Simulation summary

| compound | case | method | remark | Al contribution to the conduction band minimum [%] | conduction band edge spin splitting (minority minus majority) [eV] |
|---|---|---|---|---|---|
| 4H-SiC (P63mc) with Al on 1.56% of the C sites (7.6×10²⁰ cm⁻³) | periodic array of neutral dopants, site beside 4 Si (hexagonal), at the undoped r2SCAN lattice, site symmetry 3m, no spin-orbit coupling | LAK on r2SCAN geometries | not checked against measurements; another form is close in energy, and other methods may prefer it | 1.5 | 0.011 |